a-HfO2 with an OH site density of 6.7 sites/nm², reaction [C4H9S]* + ZrCp(NMe2)3 → NMe2* + [C4H9S]Zr(C5H5)(NMe2)2 (ZrCp(NMe2)3 = (cyclopentadienyl)tris(dimethylamido)zirconium) at a full inhibitor layer of butanethiol (bound by BuSH + OH* → C4H9S* + H2O; 3.3 per nm²), 1.19 nm² cell by HSE06-D3(BJ)//r2SCAN+rVV10 (remark: not checked against measurements; one patch of a glass that a learned potential made) → energy of the adsorbed products relative to the separated reactants -0.50 eV, reaction energy including product desorption, relative to the separated reactants 0.35 eV